Task: estimate the DFT (r2SCAN) result for AlMg2Si in P2_1/m.
Answer: formation energy -0.01 eV/atom

Q: What does DFT (r2SCAN) give for Al4Ge2PtSc in R-3m?
A: The formation energy is -0.67 eV/atom.

Q: What does r2SCAN+rVV10 give for AmAt6Cs2Li in Fm-3m?
A: The formation energy is -1.31 eV/atom.

Q: What does DFT (r2SCAN) give for OPSbSc3 in P2_1/m?
A: The formation energy is -1.95 eV/atom.

Q: What does DFT (r2SCAN) give for PtYZn in Pnma?
A: The formation energy is -1.04 eV/atom.

Q: What does r2SCAN+rVV10 give for C7H5Cl2NO in P-1?
A: The formation energy is -0.07 eV/atom.

Q: What does r2SCAN+rVV10 give for CeSbSc in I4/mmm?
A: The formation energy is -0.96 eV/atom.

Task: estimate the r2SCAN+rVV10 result for CeCl6HgK in P-31c.
Answer: formation energy -1.96 eV/atom

Task: estimate the DFT (r2SCAN) result for CSn2Ti4 in I4/mmm.
Answer: formation energy -0.58 eV/atom

Task: estimate the DFT (r2SCAN) result for Hf2FeAl in P4/mmm.
Answer: formation energy -0.27 eV/atom

Task: estimate the DFT (r2SCAN) result for CuGeSbZr in P4/nmm.
Answer: formation energy -0.46 eV/atom

Task: estimate the DFT (r2SCAN) result for F5KRe in C2/c.
Answer: formation energy -2.55 eV/atom

Task: estimate the r2SCAN+rVV10 result for C8H28AgBiBr8N4 in P-1.
Answer: formation energy -0.41 eV/atom

Q: What does r2SCAN+rVV10 give for Cl2FPm in R3m?
A: The formation energy is -3.32 eV/atom.

Q: What does r2SCAN+U give for CuFe2O9Sr3 in P-3m1?
A: The formation energy is -1.99 eV/atom.

Task: estimate the DFT (r2SCAN) result for In12La4Pd in Im-3m.
Answer: formation energy -0.64 eV/atom

Q: What does DFT (r2SCAN) give for C6Nb5Ti in C2/m?
A: The formation energy is -0.71 eV/atom.

Q: What does DFT (r2SCAN) give for BiGeLaO5 in Pbca?
A: The formation energy is -2.35 eV/atom.

Task: estimate the DFT (r2SCAN) result for GeNa2PuS4 in P2/m.
Answer: formation energy -1.30 eV/atom

Task: estimate the r2SCAN+U+rVV10 result for CoF6Hf in C2/m.
Answer: formation energy -3.34 eV/atom

Q: What does DFT (r2SCAN) give for SrLa2In9 in P4/mmm?
A: The formation energy is -0.52 eV/atom.

Task: estimate the r2SCAN+U result for CeNaO7P2 in Pnma.
Answer: formation energy -2.97 eV/atom

Task: estimate the DFT (r2SCAN) result for Ti12Sn3Sb in Pmmm.
Answer: formation energy -0.37 eV/atom

Task: estimate the r2SCAN+rVV10 result for AsSe4U in P2/m.
Answer: formation energy -0.74 eV/atom